First-principles data

According to r²SCAN+SOC, Ta5Pd [P4/mmm] has an average DOS within approximately ±0.2 eV of the Fermi level of 0.933 states/eV per atom.
At the r²SCAN+D3(BJ)-ATM+SOC level, the (100) facet of CaPtAl [Pnma] (14.2-Å-thick slab) shows an average DOS within approximately ±0.2 eV of the Fermi level of 0.544 states/eV per atom.
According to PBEsol, the (11-20) facet of Mn₃Fe₂Co₂ [R3m] (3.6-Å-thick slab) (remark: doubtful) has an average DOS within approximately ±0.2 eV of the Fermi level of 1.170 states/eV per atom, a degree of spin polarisation around E_F of -12.75 % and a maximum atom-resolved spin moment of 3.423 μ_B.
According to vdW-DF2, a thin (11-20)-oriented layer of TiZnGa (thickness t ≈ 8 Å) has an average DOS within approximately ±0.2 eV of the Fermi level of 0.746 states/eV per atom.
At the HSE06 level, the (111) surface of Y6In2C [Fm-3m] (22.4 Å film) shows an average DOS within approximately ±0.2 eV of the Fermi level of 0.609 states/eV per atom.
According to HSE06, the (001) facet of Sr₂Ag [C2/m] (15.0-Å-thick slab) has an average DOS within approximately ±0.2 eV of the Fermi level of 0.680 states/eV per atom.
According to r²SCAN, the (0001) facet of Mg₂Sc₃Pd₄ [P-3m1] (8.7-Å-thick slab) has an average DOS within approximately ±0.2 eV of the Fermi level of 0.663 states/eV per atom.
At the r²SCAN level, the (010) facet of Ti₂RuCoSi₂ [Pmn2₁] (12.2-Å-thick slab) shows an average DOS within approximately ±0.2 eV of the Fermi level of 0.752 states/eV per atom.
At the PBEsol level, the (11-20) facet of CoAu₂AgIn [P3m1] (6.5-Å-thick slab) shows an average DOS within approximately ±0.2 eV of the Fermi level of 0.837 states/eV per atom, a degree of spin polarisation around E_F of -60.75 % and a maximum atom-resolved spin moment of 1.730 μ_B.
According to mBEEF, the (010) facet of Cu₂SbTe₃ [Cc] (7.3-Å-thick slab) has an average DOS within approximately ±0.2 eV of the Fermi level of 0.706 states/eV per atom.
According to HSE06, the (110) surface of Zr2MnRh [P4/mmm] (6.8 Å film) (remark: doubtful) has an average DOS within approximately ±0.2 eV of the Fermi level of 0.617 states/eV per atom.
At the TM level, MgRu2Sn2 [P4/mbm] shows an average DOS within approximately ±0.2 eV of the Fermi level of 0.405 states/eV per atom.
According to rMS-RPBEl, the (0001) facet of Ta₂W₅ [R-3m] (19.3-Å-thick slab) has an average DOS within approximately ±0.2 eV of the Fermi level of 0.616 states/eV per atom.
At the BEEF-vdW level, the (110) surface of Ta8Ru [I4/mmm] (6.9 Å film) shows an average DOS within approximately ±0.2 eV of the Fermi level of 1.145 states/eV per atom.
At the PBEsol level, the (10-10) surface of BaTiBi3 [P63/mmc] (19.5 Å film) shows an average DOS within approximately ±0.2 eV of the Fermi level of 0.614 states/eV per atom.
At the r²SCAN+SOC level, the (100) facet of BaPt₄Al₄ [I4/m] (8.7-Å-thick slab) (remark: doubtful) shows an average DOS within approximately ±0.2 eV of the Fermi level of 0.468 states/eV per atom.
At the TM level, a free-standing 2D crystal of NbMoS₃Se [Pm] (1L) shows an average DOS within approximately ±0.2 eV of the Fermi level of 0.566 states/eV per atom.
According to vdW-DF3-opt1, Y₃Ge₂Si₂ [C2/m] has an average DOS within approximately ±0.2 eV of the Fermi level of 0.447 states/eV per atom.
At the PBEsol level, the (10-11) facet of Ti₂Pd₂Sn [R-3m] (7.4-Å-thick slab) shows an average DOS within approximately ±0.2 eV of the Fermi level of 0.846 states/eV per atom, a degree of spin polarisation around E_F of 18.22 % and a maximum atom-resolved spin moment of 0.821 μ_B.
At the PBEsol level, the (100) facet of ZrCoGe [P4/nmm] (5.7-Å-thick slab) shows an average DOS within approximately ±0.2 eV of the Fermi level of 0.884 states/eV per atom.
According to GAM, the (110) facet of Ag₅Ga₄ [I4/mmm] (14.0-Å-thick slab) (remark: doubtful) has an average DOS within approximately ±0.2 eV of the Fermi level of 0.307 states/eV per atom.
According to WC, the (11-20) facet of RuB [P-6m2] (8.5-Å-thick slab) has an average DOS within approximately ±0.2 eV of the Fermi level of 0.481 states/eV per atom.
According to HSE06, a thin (110)-oriented layer of ScPt (ca. 14 Å thick, outermost platinum exchanged for iridium) has an average DOS within approximately ±0.2 eV of the Fermi level of 0.442 states/eV per atom.
According to HISS+SOC, a thin (110)-oriented layer of Hf₂ZnIn (ca. 8 Å thick, outermost indium exchanged for aluminum) has an average DOS within approximately ±0.2 eV of the Fermi level of 0.728 states/eV per atom.